Calculations on the reaction CH3CH2C(O)CHCHCHCH* → CH3CH2C(O)CCHCHCH* + H* on Co(0001) with RPBE//rev-vdW-DF2 (remark: not checked against measurements) yield an energy change of the surface reaction, each species adsorbed on its own of -0.03 eV. Calculations on the CF2Br + F channel of gas-phase CF3Br dissociation with ωB97M-V//ωB97X-D3(BJ) (remark: not checked against measurements) yield a 0 K bond dissociation energy of 5.25 eV. With RPBE, we obtain for Si_Mo at the (112)[1-10] STGB in C11b MoSi2 (areal solute density 1.22 atoms/nm²) (remark: not checked against measurements) a ΔE_seg, most stable site, referenced to the like site in bulk MoSi2 (negative for binding) of -2.52 eV. With r²SCAN, we obtain for an O atom (bonded to 2 In and 2 Zn at 2.00 to 2.18 Å) in low-density non-crystalline InGaZnO4 (mass density 5.24 g/cm³) (undefected host, quenched structure no. 8) (remark: such values missed their lab check; a learned potential made the glass) a NQCC C_Q for ¹⁷O of -2.52 MHz and an asymmetry ηQ of the quadrupole coupling tensor of 0.46. Calculations on the reaction Ir(cod)(Cp)* → Ir(cyclo[CCHCHCHCH])(cod)* + H* on Ir(211) (cod: 1,5-cyclooctadiene) with harmonic transition-state theory on RPBE//rev-vdW-DF2 yield a lg(k_fwd/s⁻¹) at 200 °C of 13.0, a lg(k_fwd/s⁻¹) at 300 °C of 13.1, a lg(k_fwd/s⁻¹) at 400 °C of 13.1, a log10 of the reverse reaction rate per site in s⁻¹ at unit coverages and 300 °C of -10.8 and a log10 γ at 300 °C, γ = reaction probability per gas-surface collision of -6.3. With ωB97M-V/C-PCM//B3LYP-D4 with no outer waters, we obtain for aqueous complex formation ([Co(H2O)6]^2+ + C4H4O5^2- = [Co(C4H4O5)(H2O)3] + 3 H2O) (ligand, in any protonation state: L-malate) (remark: the same calculation in ωB97M-V/SMD missed its lab check) a log10 of the complex formation constant at 25 °C of 19.5. With PBEsol, we obtain for tetragonal YRu2Si2 (space group I4/mmm) (DFT-r2SCAN optimised crystal structure) an areal ballistic conductance for transport normal to the (001) plane of 0.698 ×10¹⁵ S/m², an areal ballistic conductance for transport normal to the (100) plane of 0.521 ×10¹⁵ S/m², an areal ballistic conductance for transport normal to the (110) plane of 0.495 ×10¹⁵ S/m², an areal ballistic conductance for transport normal to the (101) plane of 0.554 ×10¹⁵ S/m² and an areal ballistic conductance for transport normal to the (111) plane of 0.502 ×10¹⁵ S/m². With PBE0-D3(BJ)//ωB97X-D3(BJ), we obtain for the electron-induced heterolytic cleavage CHFBr → CFBr⁺ + H⁻ in the gas phase (remark: not checked against measurements) a thermochemical threshold at 0 K of 12.45 eV. Calculations on Sc at the Σ3 (111)[1-10] symmetric tilt grain boundary in bcc Mo (occupying Mo lattice sites, 1.45 solutes per nm²) with LAK + Landauer transport (remark: the same calculation in r2SCAN missed its lab check on pure metals' clean boundaries; may not be converged) yield a ΔRA relative to the clean boundary of -0.001 fΩ m², a Sharvin-corrected specific resistance of 0.806 fΩ m², a mean reflection coefficient for electrons of 48.4 % and a ballistic Landauer conductance per unit area of 0.5998 ×10¹⁵ S/m². Calculations on an O atom (bonded to 1 Ga and 2 Zn; 3.47 Å from the defect) at interstitial H (charge -1; as a hydroxyl; nearest metals Zn at 2.5 Å, Zn at 2.7 Å, Zn at 2.8 Å, Ga at 2.9 Å and Ga at 3.0 Å) in amorphous GaZnO_x (Ga/Zn = 1/2) with LAK on r2SCAN geometries (remark: such values missed their lab check; a learned potential made the glass; it may ionize in a larger cell; metals trap two of the electrons, and in HSE06 such forms are almost never as stable as charge +1) yield a NQCC C_Q for ¹⁷O of 4.24 MHz. With r²SCAN, we obtain for an In atom (neighbours O at 2.09, 2.14, 2.14, 2.14, 2.27 and 2.59 Å; nearest metal In at 3.03 Å; 3.8 Å from the defect) at an O vacancy (charge +1; the missing O was bonded to 1 In, 1 Ga and 2 Zn; nearest metals Zn at 1.8 Å, Zn at 2.1 Å, In at 2.1 Å, Ga at 2.4 Å and Zn at 3.5 Å) in amorphous indium gallium zinc oxide with an atomic ratio of In:Ga:Zn = 1:1:2 (remark: a learned potential made the glass; it may ionize in a larger cell; this form is never the stable one in HSE06) a local s spin magnetization inside the PAW sphere of 0.003 electrons, a p spin population ρp inside the atom's PAW sphere of 0.000 electrons and an atomic d spin population ρd within the PAW radius of 0.000 electrons. Calculations on an O atom (bonded to 3 In and 1 Zn; 3.42 Å from the defect) at interstitial H (charge +1; as a hydroxyl; nearest metals Zn at 2.4 Å, Zn at 2.6 Å, In at 2.6 Å, In at 2.8 Å and In at 3.0 Å) in amorphous InZnO_x (In/Zn = 1/1) with r²SCAN (remark: such values missed their lab check; a learned potential made the glass; the sign means little, as η is near 1) yield a NQCC C_Q for ¹⁷O of 2.21 MHz and an asymmetry ηQ of the quadrupole coupling tensor of 0.98. With scalar-relativistic LDA, we obtain for the Rb + Cd system (two neutral atoms in free space) (lowest-energy spin-unrestricted solution found) (remark: unlike r2SCAN's) a 2M_S at R = 0.4 Å of 1. With TASK, we obtain for defect complex V_O + 2 H near the heterointerface of an amorphous HfO2 film on amorphous InGaZnO4 (z = 5.7 Å into amorphous HfO2, with z = 0 at interface 1) (remark: one site in one model; one charge is only metastable; the same calculation in HSE06 missed its lab check) a (+2/0) charge transition level above the a-InGaZnO4 VBM of 3.00 eV. With ωB97M-V/SMD//B3LYP-D4, we obtain for the aqueous oxidation of the Si-Si bond of SiH2(OH)-SiH2PH2 (a cluster model of phosphorus-doped silicon) by HO2⁻ (3 further explicit waters, etchant at 1 mol/L, multistep oxidation) (remark: this method missed its lab check) a relative Gibbs energy of the pre-reactive complex (25 °C, separated reactants as zero) of -12.9 kJ mol⁻¹, a Gibbs free energy of the first transition state (Si-O bond formation) relative to the separated reactants at 25 °C of 19.8 kJ mol⁻¹, a ΔG(INT) vs. separated reactants (adduct, 25 °C) of -4.6 kJ mol⁻¹, a ΔG(TS2) vs. separated reactants (Si–O formation, Si–Si and O–O scission, H transfer, 25 °C) of 11.7 kJ mol⁻¹ and a Gibbs free energy change from the separated reactants to the product complex at 25 °C of -544.7 kJ mol⁻¹. With PBE0-D3(BJ)//ωB97X-D3(BJ), we obtain for the gas-phase dissociative ionization e⁻ + InBr3(SMe2) → InBr2(SMe2)⁺ + Br + 2 e⁻ (remark: not checked against measurements) a thermochemical threshold at 0 K of 10.03 eV.